Calculations on Mg3VS4 [P-6m2, No. 187] with Boltzmann equation in r2SCAN+rVV10 yield a ratio of coherence conductivity κ_c to total lattice thermal conductivity κ_L at 300 K (BTE with the r2SCAN functional) of 9.00 % and a mean relative phonon linewidth at 300 K (BTE, r2SCAN) of 1.00 %.
With r²SCAN, we obtain for Cd3Te2S [Cmc21] an E_form of -0.64 eV atom⁻¹.
With r2SCAN+rVV10, we obtain for Lu2SbSe [R-3m, No. 166] an E_form of -1.52 eV atom⁻¹.
Calculations on Cs2Rb2K2O [I41/acd, No. 142] with r²SCAN yield an E_form of -0.47 eV atom⁻¹.
With first-order quasi-harmonic phonons in HSE06 (with r2SCAN's k-mesh correction), we obtain for CaB2C14 [Fmm2, No. 42] a vibrationally corrected HSE06 volume V at T = 300 K of 11.76 Å³/atom and a fraction of the positive contribution to thermal expansion canceled by modes with negative Grüneisen parameters at 300 K (HSE06) of 17 %.
With r²SCAN, we obtain for Ti10O13N3 [Cm, No. 8] an atomic volume of 10.7 Å³/atom.
Calculations on Hg2SnP2Se [I-4m2, No. 119] with HSE yield a calculated VBM–CBM gap of 0.00 eV.
Calculations on Al5SiP4 [R3m] with r²SCAN yield an atomic volume of 21.0 Å³/atom.
With GGA-PBEsol, we obtain for the (11-21) surface of Y3Al5Si [P-62m] a surface formation energy of 1.26 J m⁻².
With r²SCAN, we obtain for a (110)-oriented Ir3In3Ge4 surface [Im-3m, No. 229] a surface formation energy of 1.13 J m⁻².
With r2SCAN+rVV10, we obtain for CuAu-ordered In0.5Al0.5As [P-4m2, No. 115] a direction-averaged CLTE at 300 K (full QHA with r2SCAN) of 4.8 ×10⁻⁶ K⁻¹, a proportion of the positive part of the thermal expansion coefficient α at 300 K cancelled by phonons with Grüneisen parameter γ < 0, from r2SCAN with van der Waals corrections of 22 % and a vdW-corrected r2SCAN thermoelastic relaxation strength at T = 300 K of 2.74 parts per thousand.
Calculations on CaMo3O6 [Cm, No. 8] with r²SCAN yield an atomic volume of 12.8 Å³/atom.
With r²SCAN, we obtain for CaPt2O4 [P42/mmc, No. 131] a calculated VBM–CBM gap of 0.00 eV.
With r2SCAN+U, we obtain for KFePtO4 [Pmc21, No. 26] an atomic volume of 11.7 Å³/atom.
With r2SCAN, from the Fermi surface, we obtain for ScMoN2 [P63/mmc, No. 194] a ⟨ω_p⟩ of 4.23 eV.
With r²SCAN, we obtain for CuIn2AsS2 [I-4m2, No. 119] an atomic volume of 23.5 Å³/atom.
With HSE, we obtain for CaLaNb2O3N3 [Pmc21, No. 26] a magnetization M of 0.00 μB/atom.
Calculations on PbHfS3 [Cmcm, No. 63] with r2SCAN+rVV10 yield a bulk modulus of 63 GPa.
With r²SCAN, we obtain for BaGa2H [P3m1, No. 156] a highest magnetic moment on any atom of 0.16 μ_B, a magnetization of 0.00 T, an abs(P(E_F)) of 0.00 % and a lowest energy among non-FM spin configurations, referenced to FM of -34 meV per magnetic atom.
With optB86b-vdW, we obtain for S [P3221] an E_form of 0.02 eV atom⁻¹. When S (monoclinic, P21/c) is measured, the formation enthalpy is 0.3 kJ/mol, or 0.00311 eV/atom (298 K, relative to rhombic S).
With r²SCAN, we obtain for Hf4Ta5C6 [Cm] a rigidity modulus of 172 GPa and a tensile modulus of 417 GPa.
With r²SCAN, we obtain for Gd2Y2O4TeF2 [P21/c, No. 14] a highest magnetic moment on any atom of 6.84 μ_B, a magnetization of 0.00 T and a lowest energy among non-FM spin configurations, referenced to FM of -3 meV per magnetic atom.
With Boltzmann equation in r2SCAN, we obtain for CsSnSb [Pnma, No. 62] (temperature: 300) a mean relative phonon linewidth at 300 K (BTE, r2SCAN) of 8.64 %.
With r2SCANh, we obtain for CaIn2O4 [Fd-3m, No. 227] a calculated smallest direct gap of 3.45 eV, a ρ of 5.59 g/cc and an E_hull (compound itself excluded from the hull) of 16 meV atom⁻¹. Experiment gives CaIn2O4 (Pnma) a band gap of 3.2 eV (powder, approximate, RuO2-loaded photocatalyst).